We ran r2SCAN+rVV10 on ZrSe2Cl12 in Fdd2, orthorhombic and found that its elastic stiffness C11 is 24.3 GPa, its elastic stiffness C12 is 4.2 GPa, its elastic stiffness C13 is 7.9 GPa, its elastic stiffness C22 is 30.3 GPa, its elastic stiffness C23 is 9.1 GPa and its elastic stiffness C33 is 24.4 GPa.